Calculated properties

Compound  Symmetry  Case  Functional  Remark  Result
Au7Ag intermetallic  Pmmm, orthorhombic  uniaxially strained by +1.5% along [001]  PW91  -  D(EF) 0.305 states/eV per atom
BiPb2PO6  P4/mmm, tetragonal  -  r²SCAN  -  D(EF) 0.144 states/eV per atom
PdCoSi2Ge2  R-3m, rhombohedral  -  PBE  -  D(EF) 0.279 states/eV per atom
CaGa2  P6/mmm  started as P-3m1  LDA  -  D(EF) 0.474 states/eV per atom; mean magnitude of the group velocity on the Fermi surface 6.773 10⁵ m/s
TiMo intermetallic  Cmmm, orthorhombic  4 GPa  PBE  -  D(EF) 1.164 states/eV per atom; mean magnitude of the group velocity on the Fermi surface 4.498 10⁵ m/s
PdNiSn2 intermetallic  Pmn2_1, orthorhombic  -  LAK  -  D(EF) 0.236 states/eV per atom
CePd2Si2  I4/mmm  -  PW91  -  D(EF) 1.057 states/eV per atom
ordered Hf0.5Ti0.5N  P4/mmm, tetragonal  -  r²SCAN  -  D(EF) 0.399 states/eV per atom; mean magnitude of the group velocity on the Fermi surface 7.612 10⁵ m/s; G_VRH 180.6 GPa; Young's modulus E in the Hill approximation 446.5 GPa; elastic stiffness constant C11 517.5 GPa; elastic stiffness constant C12 199.9 GPa
scandium niobium carbide ScNbC2  R-3m, rhombohedral  -  PBE  -  D(EF) 0.157 states/eV per atom; mean magnitude of the group velocity on the Fermi surface 5.560 10⁵ m/s
Ti3Zn  Pm-3m  -  revPBE  -  D(EF) 1.102 states/eV per atom; mean magnitude of the group velocity on the Fermi surface 1.763 10⁵ m/s
cobalt indium nitride Co3InN  Pm-3m, cubic  -  PBE  -  D(EF) 0.527 states/eV per atom; DOS spin polarization near EF -31.02 %; maximum local spin moment 0.952 Bohr magnetons
Te  Pm-3m  -1.2% biaxial strain in the (001) plane  PBE  doubtful  D(EF) 0.566 states/eV per atom; total energy per atom referenced to zero strain 4.149 meV/atom
ordered TaS1.5Se0.5  P3m1, trigonal  -  PBE+D3(BJ)  -  D(EF) 0.796 states/eV per atom
rock-salt VC  -  -  r²SCAN  -  D(EF) 0.544 states/eV per atom; mean magnitude of the group velocity on the Fermi surface 4.863 10⁵ m/s
Ni4FePt3  I4/mmm  -  PW91  -  D(EF) 1.143 states/eV per atom; maximum local spin moment 3.117 Bohr magnetons
lanthanum bismuth iron oxide LaBiFe2O6  R3, rhombohedral  -  PBEsol  -  D(EF) 0.490 states/eV per atom; DOS spin polarization near EF -100 %; maximum local spin moment 3.445 Bohr magnetons
Ba2SbVO6  Pm, monoclinic  -  r²SCAN  -  D(EF) 0.169 states/eV per atom; DOS spin polarization near EF 78.53 %
ordered In0.5Ga0.5Sb0.75P0.25  R3m, rhombohedral  +1% biaxial strain parallel to (0001)  PBEsol+D3(BJ)  -  D(EF) 0.109 states/eV per atom
WS3  Pm-3m  -  r²SCAN  -  D(EF) 0.601 states/eV per atom
Ge2VSbSe5  P3m1, trigonal  -  rVV10  -  D(EF) 0.337 states/eV per atom; DOS spin polarization near EF 99.77 %; maximum local spin moment 1.917 Bohr magnetons
NbMnCoGa intermetallic  F-43m, cubic  -  PBEsol  -  D(EF) 0.100 states/eV per atom; G_VRH 106.2 GPa; Young's modulus E in the Hill approximation 275.4 GPa; elastic stiffness constant C11 352.3 GPa; elastic stiffness constant C12 162.6 GPa; elastic stiffness constant C44 114.5 GPa
Ni3Cd4  C2/m  -  PBE  -  D(EF) 0.631 states/eV per atom
Fe4Ni intermetallic  C2/m, monoclinic  +3% biaxial strain parallel to (100)  PBEsol  -  D(EF) 0.880 states/eV per atom; DOS spin polarization near EF -63.28 %; maximum local spin moment 2.588 Bohr magnetons
Mo2IrCu intermetallic  Pmm2, orthorhombic  8 GPa  revPBE  -  D(EF) 0.675 states/eV per atom; mean magnitude of the group velocity on the Fermi surface 4.060 10⁵ m/s
niobium sulfide NbS2  -  freestanding sheet, both in-plane lattice constants changed by +3%  r²SCAN  -  D(EF) 1.173 states/eV per atom; total energy per atom referenced to zero strain 25.90 meV/atom; mean in-plane 2D stress (positive = tensile) 4.136 N/m
Ru3Rh2Al5 intermetallic  P4/mmm, tetragonal  (100) in-plane biaxial strain of +2%, no out-of-plane cell relaxation  PBEsol  doubtful: the k-mesh, or the interpolation on it, may be too coarse  D(EF) 0.593 states/eV per atom
WAsI  P-6m2, hexagonal  4 GPa  SCAN  -  D(EF) 0.714 states/eV per atom
Li2In3Sn2Pb intermetallic  Pmmm, orthorhombic  -0.75% biaxial strain parallel to (001)  PW91  -  D(EF) 0.473 states/eV per atom; mean in-plane stress σ∥ (positive = tensile) -0.196 GPa
niobium molybdenum sulfide NbMoS4  P-6m2, hexagonal  +2% biaxial strain parallel to (0001)  GFN1-xTB (tight binding)  -  D(EF) 1.032 states/eV per atom; total energy per atom referenced to zero strain 7.203 meV/atom; mean in-plane stress σ∥ (positive = tensile) 3.115 GPa
HfZrN  Cmmm  -2.4% biaxial strain in the (100) plane  PBEsol  -  D(EF) 0.467 states/eV per atom; total energy per atom referenced to zero strain 26.05 meV/atom; mean in-plane stress σ∥ (positive = tensile) -11.63 GPa
TiTe2  P63/mmc  on the lattice of MoTe2  rev-vdW-DF2  -  D(EF) 0.678 states/eV per atom
MoGeC2  P6_3mc, hexagonal  6 GPa  PBE  -  D(EF) 0.217 states/eV per atom